Formula  Case  Theory  Remark  Calculated centre of gravity of the lowest impurity band in the gap above the valence-band edge [eV]  Calculated bottom of the lowest-lying impurity band within the bandgap, relative to the VBM [eV]  Calculated upper band edge of the lowest dopant band within the bandgap, referenced to the VBM [eV]  Occupation of the lowest dopant-induced band in the gap [%]  Localisation on the Se atom of the lowest in-gap impurity band [%]  Weight on Se neighbor sites of the lowest-lying impurity band in the gap [%]
SnO2 (P42/mnm) with Se on 1.04% of the O sites (5.7×10²⁰ cm⁻³)  periodic array of neutral dopants, at the undoped r2SCAN lattice, site symmetry m, no spin-orbit coupling  DFT-r2SCAN  not checked against measurements; another form is close in energy, and other methods may prefer it  0.17  0.12  0.23  100  23  9